scalar-relativistic PBE0 predicts that an isolated pair of neutral Li and Ti atoms (lowest electronic state found, relative to the separate atoms) (remark: not checked against measurements) has an interaction energy (0.07 Å apart) of 8448.9 eV, an interaction energy (0.1 Å apart) of 5009.8 eV, an interaction energy (0.125 Å apart) of 3537.4 eV, an interaction energy (0.15 Å apart) of 2629.8 eV, an interaction energy (0.2 Å apart) of 1594.5 eV and an interaction energy (0.25 Å apart) of 1029.4 eV.